Computed values

Compound & Case & Method & Site-projected magnetic moment at the solute, μ$_{solute}$ [Bohr magnetons] & ΔM$_{tot}$ (defective minus pristine cell) [Bohr magnetons] \\
\hline
hcp Co & substitutional platinum impurity & RPBE & 0.3 & -1.1 \\
fcc Ni & substitutional molybdenum impurity & RPBE & -0.2 & -3.9 \\